{"compound": "YMg11In", "space_group": "C2/m", "method": "DFT (r2SCAN)", "G-modulus [GPa]": 32.1, "Young's modulus [GPa]": 77.1, "Poisson coefficient": 0.20, "density ρ [g/cm3]": 2.58, "bulk modulus (K) [GPa]": 43.1, "universal anisotropic index": 0.11}
{"compound": "CoTi3Sn2(PO4)6", "space_group": "P1", "method": "r2SCAN+U", "G-modulus [GPa]": 43.4, "Young's modulus [GPa]": 101, "Poisson coefficient": 0.17, "density ρ [g/cm3]": 3.57, "bulk modulus (K) [GPa]": 49.0, "universal anisotropic index": 0.30}